Simulation summary

Crystal  Theory  Remark  Result
42.9Al2O3-28.6TiO2-18.6SrO-10HfO2 glass (mol%)  r2SCAN+rVV10  a learned potential made the glass  mass density ρ_m 4.055 g cm⁻³; Young's modulus 118.538 GPa; average cation coordination 5.254; mean nearest-neighbour bond distance 2.017 Å; energy of formation -3.305 eV per atom
amorphous Ge47Sb19Se34  r2SCAN+rVV10  a learned potential made the glass  dens. 5.14 g cm⁻³
C58Si42 glass (ρ = 2.315 g/cm³)  DFT-r2SCAN  a learned potential made the glass  ε(0) 11.628
59.2La2O3-33.3HfO2-7.5Al2O3 glass (mol%)  r2SCAN with HSE06's shift  a learned potential made the glass  calculated Tauc band gap 5.121 eV; n at 633 nm 2.026